formula & space group & case & functional & remark & result \\
\hline
Ca2Sc2AlZn7 & P21 & middle pair & HSE & doubtful: the average over energy may be far from the value at the Fermi level itself, and can even change the other way & average DOS within approximately ±0.4 eV of the Fermi level 0.391 states/eV per atom \\
CuPdBa$_{2}$P$_{2}$ & P-6m2 & v$_\text{Pd}^{×}$ defect, simulation box of 24 atoms & r²SCAN & doubtful & average DOS within approximately ±0.4 eV of the Fermi level 0.311 states/eV per atom \\
Sc2Pt9Bi & P4/mmm & Pd substituting for Pt (site 3 of 4), 1 in 18 & GGA-PBEsol & - & average DOS within approximately ±0.4 eV of the Fermi level 0.507 states/eV per atom \\
Ta$_{2}$Se & P4/nmm & - & vdW-DF-cx & - & average DOS within approximately ±0.4 eV of the Fermi level 0.578 states/eV per atom \\
Zr3Ti3Ge2P & P-62m & W substituting for Ti, 1 in 9 & r²SCAN & - & average DOS within approximately ±0.4 eV of the Fermi level 0.522 states/eV per atom \\
Ni$_{2}$TaTiSi$_{2}$ & Amm2 & v$_\text{Si}^{×}$ defect (10-fold site), simulation box of 24 atoms & MS-B86bl & - & average DOS within approximately ±0.4 eV of the Fermi level 0.630 states/eV per atom \\
Mo$_{3}$VTa$_{2}$ & R-3m & - & GGA-PBEsol & - & average DOS within approximately ±0.4 eV of the Fermi level 0.820 states/eV per atom; polycrystalline shear modulus in the Voigt-Reuss-Hill approximation 76.41 GPa; E$_{VRH}$ 207.5 GPa; highest zone-center phonon frequency of the computed cell 400.4 cm-1; E$_{mix}$ (ref. TaV$_{2}$ and TaMo$_{2}$, both Fd-3m) -59.84 meV per atom; Poisson's ratio (Hill) 0.358 \\
In$_{4}$La$_{3}$Ge & I4/mcm & - & GGA-PBEsol & - & average DOS within approximately ±0.4 eV of the Fermi level 0.643 states/eV per atom \\
Sc$_{8}$C$_{3}$N & R-3m & v$_\text{C}^{×}$ defect, simulation box of 24 atoms & r²SCAN+rVV10 & - & average DOS within approximately ±0.4 eV of the Fermi level 0.711 states/eV per atom \\
cubic NbBaO$_{3}$ & - & Li$_\text{Nb}$ defect, sublattice concentration 1/8 & HISS & doubtful & average DOS within approximately ±0.4 eV of the Fermi level 0.109 states/eV per atom \\
La$_{4}$SiAs$_{2}$Se & P2/m & P$_\text{Si}$ defect, with 25% phosphorus & GGA-PBEsol & doubtful: the average over energy may be far from the value at the Fermi level itself, and can even change the other way & average DOS within approximately ±0.4 eV of the Fermi level 0.286 states/eV per atom \\
NbHfCS & P-6m2 & Ta$_\text{Nb}$ defect, sublattice concentration 1/8 & GGA-PBEsol & - & average DOS within approximately ±0.4 eV of the Fermi level 0.338 states/eV per atom \\